Calculated properties

formula	space group	theory	largest Brillouin figure n⁷p²/ρv [10⁻⁹ m² s/kg]	change of the mean refractive index with pressure [10⁻³ per GPa]	largest acousto-optic figure of merit for longitudinal sound [10⁻¹⁵ s³/kg]
Cu2 Rb1 Ta1 Te4	Ama2, #40	r²SCAN+rVV10	3046.6	90.17	620.47